bare Mo(110), surface Mo atom (bonded to 10 Mo, and to O of the adsorbate; 0.1 Å above the adsorbate-free surface's top heavy atom; one of 3 alike) beside intact adsorbed Si(nPr)(OMe)3, coverage 0.65 per nm²
functional: RPBE ΔSCF on r²SCAN+rVV10 geometries
remark: its lab check passed, but had no case like this; at best metastable, as a reacted form is lower
EB(Mo 3d5/2) (EF = 0, calibrated to one experimental line): 227.78 eV
Mo 3d5/2 BE shift from the substrate signal: -0.11 eV